formula  system  functional  remark  transition level above valence band of Si0.25Ge0.75 (0/-1) [eV]
a Ge vacancy near the interface of SiO2 on relaxed Si0.25Ge0.75(001)  6.1 Å into the Si0.25Ge0.75 from interface 2, at a site bonded to 3 Ge + 1 Si  TASK  one site in one model; the same calculation in HSE06 missed its lab check  0.10